Q: What does r2SCAN give for an In5P2As3(100) slab (C2) (thickness t = 4.7 Å)?
A: The conduction band minimum below the vacuum level is 4.4 eV.

Task: estimate the PBEsol+D3(BJ) result for neutral As_In in In2Al2P3As (Fmm2) (32-atom cell, chemical potentials of the pure elements) (remark: doubtful: it includes the strain energy of another functional's geometry).
Answer: defect formation enthalpy ΔHf 1.8 eV

Task: estimate the HSE06 result for an AlSiCN(11-20) slab (P3m1) (thickness t = 7.7 Å).
Answer: average nearest-neighbor distance ⟨dNN⟩ 1.790 Å, slab thickness d between the centres of the outermost atoms 6.227 Å and shortest interatomic contact 1.670 Å

Q: What does r2SCAN+D3(BJ) give for a neutral Y vacancy (6-fold site) in Y4ZnN3 (P63/mmc) (48-atom cell, from the pure elements) (remark: doubtful: it includes the strain energy of another functional's geometry)?
A: The defect formation enthalpy ΔHf is 4.8 eV.

Q: What does PBEsol give for cubic SmH2?
A: The density of electronic states g(E) within roughly 0.2 eV on either side of the Fermi level is 2.623 states/eV per atom, the average band velocity magnitude at EF is 0.433 10⁵ m/s, the electron spin polarization in an energy window around EF is 95.95 % and the maximum site-projected spin moment is 5.346 μB.

Q: What does PBEsol give for normal spinel Mg2SnO4 (Fd-3m)?
A: The mean atomic volume is 11 Å^3/atom.

Q: What does EAM (force field) give for Mg2Zr2Ti (I4/mmm)?
A: The elastic tensor component C44 is 46.90 GPa, the VRH Poisson's ratio is 0.336, the longitudinal wave velocity of the polycrystalline aggregate is 5.289 km/s, the polycrystalline shear wave velocity is 2.631 km/s and the Debye characteristic temperature from elastic data is 317.5 K.

Q: What does optB88-vdW give for a sheet of Mg2SeI2 (R-3m) (2 layers)?
A: The valence band maximum below the vacuum level is 6.2 eV.

Q: What does sX-LDA give for a KICl2(001) slab (C2/c) (thickness t = 17.3 Å) (remark: doubtful: it includes the strain energy of another functional's geometry)?
A: The E_surf is 0.1 J/m².

Task: estimate the r2SCAN-L result for Rh_V (12-fold site) in V5Se4 (I4/m) (substituted fraction x = 1/15) (remark: doubtful: it includes the strain energy of another functional's geometry).
Answer: substitutional energy 1.0 eV

Task: estimate the r2SCAN result for a La8AgGa2(100) slab (C2/m) (thickness t = 18.1 Å).
Answer: E_surf 0.9 J/m²

Task: estimate the PBEsol result for the (10-10) surface of AgAlS2 (R-3m) (10.1 Å film).
Answer: E_surf 1.1 J/m²

Q: What does HSE06+D3(BJ) give for Pt_Sb (3-fold site) in Sb2AsS2 (C2/m) (substituted fraction x = 1/12) (remark: doubtful: it includes the strain energy of another functional's geometry)?
A: The substitutional energy is 1.0 eV.

Q: What does mBEEF give for neutral V_Ag (site 3 of 3) in Ag5Al3 (C2/m) (24 atoms/cell)?
A: The density of electronic states g(E) within roughly 0.4 eV on either side of the Fermi level is 0.260 states/eV per atom.

Q: What does r2SCAN give for neutral V_Al (site 2 of 2) in Ir5GaAl4 (P4/mmm) (40-atom cell, chemical potentials of the pure elements) (remark: doubtful)?
A: The defect formation enthalpy ΔHf is 1.7 eV.

Q: What does PBEsol give for neutral V_Ba (site 1 of 2) in Ba3Ti2MnO9 (P-3m1) (45 atoms/cell)?
A: The theoretical width of the largest electronic gap close to EF is 0.938 eV and the theoretical highest occupied to lowest unoccupied eigenvalue gap is 0.000 eV.